Simulation summary

Calculations on the (110) surface plane of Rb2CdZn2O4 [C2/m] (6.5 Å film) with HSE yield an electron affinity of 1.67 eV. Calculations on a neutral Hf vacancy (VHf) (site 2 of 4) in Hf4TaC3N2 [Cm] (30-atom cell) with r2SCAN+D3(BJ)-ATM yield an electronic density of states near the Fermi level (within about 0.4 eV) of 0.181 states/eV per atom. With HSEsol, we obtain for O replacing S (OS) in a sheet of BiSF (8.33% O) a theoretical widest DOS gap near the Fermi level EF of 2.676 eV and a theoretical energy of the lowest unoccupied state relative to the highest occupied state of 2.676 eV. With r²SCAN, we obtain for V substituting for Ti in Sr3Ti2RuO9 [Cmmm] (1 in 4) (remark: doubtful) an electronic density of states near the Fermi level (within about 0.4 eV) of 0.125 states/eV per atom, a near-EF spin polarization of -78.21 %, a total spin moment ms of the cell of 3 μB and a largest atomic spin magnetic moment of 1.122 μB. With r²SCAN, we obtain for YCo2Ge2 [I4/mmm] an average volume per atom of 15.5 Å³/atom. Calculations on Sr3CaN2H2 [R-3m] with r²SCAN yield a mass per unit volume of 3.661 g/cm^3, an average nearest-neighbour interatomic distance of 2.576 Å, a lattice parameter along the a axis of 7.492 Å, a length of lattice vector c of 18.64 Å, an avg. distance from Sr to its 6 NNs of 2.666 Å and an avg. distance from Ca to its 6 NNs of 2.683 Å. Calculations on the (001) surface plane of Ba2Ag2S2Se [C2/m] (5.9 Å film) with HLE16 yield an electron affinity of 2.55 eV. Calculations on a sheet of SbP [R3m] (2 layers) with rVV10 (remark: doubtful: the gap is so narrow that the bands may be crossed or inverted) yield a theoretical smallest valence-to-conduction band gap at the same k-point of 0.595 eV. Calculations on CaZn2TeO6 [R3] with TASK yield an average electron effective mass of 0.42 m0. Calculations on S replacing O (SO) in Ra2YOsO6 [Fm-3m] (1 in 18) with GGA-PBEsol (remark: not the ground state; doubtful) yield an electronic density of states near the Fermi level (within about 0.4 eV) of 0.236 states/eV per atom, a near-EF spin polarization of 16.35 %, a total spin moment ms of the cell of 3.021 μB and a largest atomic spin magnetic moment of 1.393 μB. Calculations on ZrSn3S7Se [Pm] with HSE06+D3 yield an average electron effective mass of 0.50 m0. Calculations on VRuAg2 [P4/nmm] with PET-OMAD-S (machine-learned potential) yield a C44 of 67.96 GPa, an isotropic Poisson ratio (VRH) of 0.322, a longitudinal sound speed in the polycrystalline material of 4.684 km s⁻¹, a S-wave velocity of the polycrystalline material of 2.403 km s⁻¹ and an elastic-constant Debye temperature TD of 324.4 K.